Computed values

At the PET-MAD-S 1.6 (machine-learned potential) level, the (001) surface of RaPo (Fm-3m) (14.6 Å film) shows a γ_surf of 0.27 J/m2. At the PBEsol+DMFT level, Ba2TiRuO6 (P4/mmm) shows a maximum long-time d-shell magnetic moment in the paramagnetic phase of 0.940 Bohr magnetons and an instantaneous d-shell moment (maximum over sites) of 1.757 Bohr magnetons. According to N12, Ge3Si2C (Cm, no. 8) (remark: doubtful: it includes the strain energy of another functional's geometry) has a ΔHf of 0.28 eV/atom. According to PBEsol, the (001) face of Hf2TiC2 (C2/m, no. 12) (17.6 Å film) has a N(E) within ~0.2 eV of EF of 0.459 states/eV per atom. According to HSE06, Ta9Zn2Pd25 (Immm) (middle pair) has a N(E) within ~0.4 eV of EF of 0.290 states/eV per atom. At the r2SCAN+D3(BJ) level, a sheet of Li2UBr6 (P-31c) (2 layers) (remark: not the ground state) shows a net magnetization of 0.22 μB per atom. According to r²SCAN, ScPd5S (P4/mmm) has a cell length a of 3.988 Å and a cell parameter along the c axis of 6.901 Å. According to PBEsol, BaTiP2O8 (P-3, no. 147) has a computed band gap of 2.88 eV. Measurements on BaTiP2O8 (phase not stated) find a band gap of 3.8 eV (298 K). According to r2SCAN+SOC, Pd2PtGe2 (Cmc21, no. 36) has a N(E) within ~0.2 eV of EF of 0.330 states/eV per atom. At the LDA level, FeCo3N4 (P-43m) shows a N(E) within ~0.4 eV of EF of 0.638 states/eV per atom. According to r2SCAN+D3(BJ), ZrSnS4 (C2/m) has an average layer-to-layer distance of 5.913 Å. According to HSEsol+SOC, the (010) face of PbSn5Se6 (C2/m, no. 12) (12.7 Å film) (remark: doubtful: it includes the strain energy of another functional's geometry) has a γ_surf of 0.31 J/m2.